First-principles data

Bi<sub>2</sub>O<sub>3</sub> (No. 5) | DFT (r2SCAN) | shear modulus: 22 GPa | Young's modulus: 54 GPa; vs experimental value: Bi2O3 (β (tetragonal)): Young's modulus 90 GPa (490 nm film on fused quartz, (021) oriented, nanoindentation)
Al<sub>2</sub>GeMn (No. 63) | DFT (r2SCAN) | energy of the cheapest swap of two unlike atoms: 0.44 eV
IrLaSi (No. 198), elements: metals | DFT (r2SCAN) | energy of the cheapest swap of two unlike atoms: 2.50 eV
tetragonal Li4CuGa2AsS8(110) surface (P-42m) | r2SCAN+rVV10 (remark: may be polar) | surface energy: 0.68 J/m2